Calculations on beta-tungsten monoboride (uniaxial strain ε = +1.6% along [010]) with LAK yield a DOS near E_F (about ±0.2 eV) of 0.375 states/eV per atom and a mean carrier speed at the Fermi energy of 6.982 10⁵ m/s.
With LDA, we obtain for Sn2ZrS4Te2 (No. 164) (under 6 GPa pressure) a DOS near E_F (about ±0.2 eV) of 0.393 states/eV per atom.
With rSCAN, we obtain for Mo2Zr2S5Te3 (P3m1) (on the lattice of Mo2W2S5Te3) a magnetization M of 0.1 μ_B/atom.
With PET-OMAD-S (machine-learned potential), we obtain for Hf4CdC3 (No. 194) a volume of 15 Å3/atom.
With HSE06, we obtain for Sr2AgO2Cl (No. 166) an electron effective mass of 0.62 m_e.
With AM05, we obtain for MgPb3S3Se (No. 160) (+1.5% equibiaxial strain in (0001)) a total energy per atom referenced to zero strain of 2.737 meV atom⁻¹ and a mean in-plane stress (negative in compression) of 1.255 GPa.
Calculations on Ge5SnS5Se (No. 156) (biaxially strained by -4.5% in the (10-10) plane, cell otherwise fixed) with HSE06 yield a calculated E_gap of 0.0 eV.
With rVV10, we obtain for HfTiSn2Se2Te6 (P1) (remark: doubtful: it relaxed to a cell whose proportions differ from the given one's by over 8%) a ΔH_f of -0.4 eV atom⁻¹.
With PBEsol+U, we obtain for EuAuTeF (P4/nmm) a magnetization M of 1.7 μ_B/atom.
With PBEsol, we obtain for SmMnGe (No. 129) a DOS near E_F (about ±0.2 eV) of 3.376 states/eV per atom, a spin polarisation of the electronic states near the Fermi level of 66.85 % and a maximum site-projected spin moment of 5.619 μ_B.
With vdW-DF-cx, we obtain for U2Mn (No. 191) a magnetization M of 0.4 μ_B/atom.
With PBEsol, we obtain for tantalum monophosphide (TaP) (No. 63) (-2% equibiaxial strain in (001)) a reflectivity at 589 nm of 53.89 %, a real refractive index (589 nm) of 3.635, an extinction coefficient at 589 nm of 3.170, a real refractive index (193 nm) of 2.350 and an extinction coefficient at 193 nm of 2.620.
Calculations on FeRh4CuGa2 (No. 123) with PBEsol yield a magnetization M of 0.6 μ_B/atom.
Calculations on C6H2B2Cl2Se4 (No. 2) (under 2 GPa pressure) with r²SCAN+D3(BJ) yield a calculated E_gap of 3.0 eV.
With B1WC, we obtain for AgTeO3 (No. 11) a calculated E_gap of 2.4 eV.
Experiment gives S (Fddd) at ambient pressure a band gap of 2.65 eV (direct). With GW (G0W0@r²SCAN), we obtain for elemental sulfur (S) (No. 14) (under 3 GPa pressure) a calculated E_gap of 3.3 eV.
With PBEsol, we obtain for SrSiTaVO8 (No. 143) (remark: doubtful) a hole effective mass (harmonic mean over directions) of 2.025 m_e.
With MACE-MPA-0 (machine-learned potential), we obtain for TaNbZr2Ti4As4 (No. 38) a lowest zone-centre optic mode frequency (negative when imaginary) of 32.73 cm-1.
Calculations on AuAg4 (No. 87) with HSE06 yield a calculated E_gap of 0.0 eV.
Calculations on PbCdSe2 (No. 38) with HSE06 (remark: doubtful: the gap is so narrow that the bands may be crossed or inverted) yield a calculated minimum direct band gap of 1.512 eV.
Calculations on SnSi2O6 (No. 5) (fixed Si2GeO6 cell) with PBEsol yield a mean nearest-neighbour (NN) spacing of 1.659 Å and a mean Sn-site bond distance (CN = 4) of 1.933 Å.
With SCAN+rVV10, we obtain for Co7Ge (No. 225) a magnetization M of 1.4 μ_B/atom.
With LDA, we obtain for CaCu4As2 (No. 166) ([11-20]–[1-100] shear strain: +2.4%) a calculated E_gap of 0.0 eV.
In experiments on Cu2ZnGeTe4 (stannite, I-42m), the density is 6.067 g/cm³ (300 K, X-ray). Calculations on Cu2ZnGeTe4 (No. 39) with r2SCAN yield a theoretical density of 5.870 g cm⁻³, a mean nearest-neighbour (NN) spacing of 2.566 Å, a lattice parameter a of 8.521 Å, a lattice constant b of 8.614 Å and a c lattice constant of 11.96 Å.
Experimentally, HfNi2Sn (Fm-3m) has a Debye temperature of 280 K (Heusler). Calculations on full-Heusler HfNi2Sn (Fm-3m) with HSE06 yield a C44 of 88.09 GPa, a VRH Poisson's ratio of 0.334, a longitudinal wave velocity of the polycrystalline aggregate of 4.686 km/s, an aggregate shear-wave velocity V_S of 2.341 km/s and a Debye temperature from elastic constants of 316.2 K.
With PET-OMat-S (machine-learned potential), we obtain for Sn7Ge4Pb (No. 156) a volume of 33 Å3/atom.
Calculations on ScMnCl5 (No. 15) (moments aligned ↑↑↓↓) with PBEsol yield a magnetization M of 0.0 μ_B/atom.
Calculations on dinickel trisulfide (Ni2S3) (No. 148) (fixed Ni2Se3 cell) with HSE06 yield a DOS near E_F (about ±0.2 eV) of 0.470 states/eV per atom.
With HSE06, we obtain for NpRh2Ge2 (No. 139) (+1% equibiaxial strain in (110)) a DOS near E_F (about ±0.2 eV) of 0.332 states/eV per atom, a spin polarisation of the electronic states near the Fermi level of 6.48 % and a maximum site-projected spin moment of 3.816 μ_B.
With MACE-MPA-0 (machine-learned potential), we obtain for In6N4PAs (No. 156) (under 2 GPa pressure) a volume of 19 Å3/atom.
With PBEsol, we obtain for Ti2Mo2Ru (No. 139) (uniaxial strain ε = +1.2% along [100]) a volume of 15 Å3/atom.
With AM05, we obtain for MnP-type MoAs (Pnma) a calculated E_gap of 0.0 eV.